We ran MACE-MPA-0 (machine-learned potential) on K3 O9 P1 Ta2 (#164) (remark: without LO-TO splitting) and found that its highest phonon wavenumber at q = 0 (without LO–TO splitting) is 890 1/cm.
We ran DFT-PBEsol on Al1 Ba1 Ga2 Hg1 (#119) (remark: without LO-TO splitting) and found that its highest phonon wavenumber at q = 0 (without LO–TO splitting) is 225 1/cm.
When VWN (P31m) is calculated with DFT-PBEsol (remark: without LO-TO splitting), the highest phonon wavenumber at q = 0 (without LO–TO splitting) is 662 1/cm.
We ran SevenNet-0 (machine-learned potential) on Au2 Pt1 Sc3 (#123) (remark: without LO-TO splitting) and found that its highest phonon wavenumber at q = 0 (without LO–TO splitting) is 152 1/cm.